First-principles data

Q: What does r²SCAN, with a core hole give for Ga1 Nb3 O9 (Pmc2_1) (element: O)?
A: The average O 1s binding energy (core-hole method) is 527.87 eV and the span of 1s XPS binding energies over all oxygen sites is 0.90 eV.

Q: What does r²SCAN+rVV10 give for a La2 O5 Sn1(20-1) slab (C2/c)?
A: The valence band maximum below the vacuum level is 5.92 eV.

Task: estimate the DFT-r2SCAN result for Hf2TaB6 (P6/mmm).
Answer: ΔE_f -0.95 eV/atom

Q: What does DFT-r2SCAN give for Lu3 O7 Ta1 (C222_1)?
A: The volumetric mass density is 9.68 g/cm3, the energy above the convex hull of competing phases is 14 meV/atom and the atomisation energy per atom is 7.37 eV/atom.

Task: estimate the DFT-PBEsol result for an Au6 Cs8 Na1(11-20) slab (R-3).
Answer: E_surf 0.16 J/m²

Task: estimate the r²SCAN+rVV10 result for Mo1 N3 Y1 (Pna2_1).
Answer: modulus of rigidity (G) 78 GPa and modulus of elasticity 205 GPa

Task: estimate the DFT-HSE06 result for Ga2 Hg1 Se2 (R-3m).
Answer: calculated VBM–CBM gap 1.72 eV

Task: estimate the DFT-r2SCAN result for BaBe13 (Fm-3c).
Answer: mean atomic volume 10.7 Å³/atom

Q: What does DFT-r2SCAN give for the (0001) surface of Ba3FeTa2O9 (P-3m1)?
A: The valence band maximum below the vacuum level is 2.17 eV.

Q: What does DFT-r2SCAN give for Fe5Si2B (I4/mcm)?
A: The mean atomic volume is 10.5 Å³/atom.

Task: estimate the a fit to the RPA's screening (on r²SCAN's bands) result for Bi2 Cs2 S5 Zn1 (Pnma).
Answer: range-separation parameter of the model dielectric function 1.18 Å⁻¹

Task: estimate the Boltzmann equation in r²SCAN+U result for huntite-type lanthanum scandium borate (temperature: 300).
Answer: r2SCAN+U BTE lattice thermal conductivity κ_lat at room temperature, averaged over x, y and z 2.80 W/m·K, lowest directional κ_L at room temperature (r²SCAN+U) 2.73 W/m·K, κ_L,max/κ_L,min (r2SCAN+U, 300 K) 1.04, mean phonon Γ/ω (r2SCAN+U, 300 K) 2.7 % and relative contribution of phonon coherences to the lattice thermal conductivity at room temperature (BTE, r2SCAN+U) 23.58 %
Measurements on LaSc3(BO3)4 (phase not stated) find a thermal conductivity of 3.52 W/(m K) (undoped host).